Simulation summary

| compound | space group | system | theory | result |
|---|---|---|---|---|
| half-Heusler PtTiGe | F-43m, no. 216 | - | r²SCAN+rVV10 | magnetic moment 0.00 μB/atom |
| inverse perovskite InLa3O | - | - | r²SCAN+rVV10 | surface energy of the lowest termination of the easiest face 0.95 J/m²; work function of the lowest termination of the easiest face 2.72 eV |
| Mn7HgCu8O16 | P-1, no. 2 | - | r²SCAN+U | largest atomic moment 3.47 μB; magnetisation 0.82 T; size of the spin polarisation at Fermi level 100 %; lead of parallel spins over the best other order 6 meV per magnetic atom |
| rock-salt LaS | Fm-3m | dilute Fe solute | DFT-r2SCAN | heat of solution of Fe 1.40 eV; heat of solution of Fe at saturation 1.40 eV; change of volume by one atom of Fe 6.7 Å³ |